Calculated properties

Within LAK on r2SCAN geometries, an O atom (bonded to 2 Ga and 1 Zn; 1.94 Å from the defect) at interstitial H (charge -1; as a hydroxyl; nearest metals Zn at 2.4 Å, Ga at 2.6 Å, Ga at 2.7 Å, Zn at 3.0 Å and Ga at 3.0 Å) in amorphous multicomponent oxide with In, Ga and Zn cations in a mole ratio of 1:1:2 (remark: such values missed their lab check; a learned potential made the glass; metals trap two of the electrons, and in HSE06 such forms are almost never as stable as charge +1) is found to have a ¹⁷O quadrupolar coupling constant C_Q of -3.38 MHz. Within r2SCAN+rVV10, one Ti atom on suspended single-layer 1H-MoSe2 with one O substituting for Se on the upper side (deposited from above, final relaxed position) (remark: this method missed its lab check) is found to have an out-of-plane position relative to the sheet centre plane of 2.28 Å. Within HISS, Rh at the Zr position in monoclinic zirconia (M_tot = 1 μ_B at q = -4, M_tot = 0 μ_B at q = -5, metastable state at q = -5) (remark: one charge is never the lowest (negative U); it has rearranged away from the named sites; a lower electronic state was found; the host also self-traps holes; such values missed their lab check) is found to have a vertical PL energy, valence band hole captured by the defect at q = -5 of 4.50 eV. LaIr2Si2 (P4/nmm) (relaxed using the r2SCAN functional) was studied in DFT-PBEsol, where its product of bulk resistivity and electron mean free path for current along a, with constant mean free path equals 11.3 ×10⁻¹⁶ Ω m², its c-axis ρ₀λ figure of merit in the constant-mean-free-path approximation equals 36.7 ×10⁻¹⁶ Ω m² and its ρ·λ (constant-MFP model, with ρ taken as 3/Tr σ) equals 14.7 ×10⁻¹⁶ Ω m².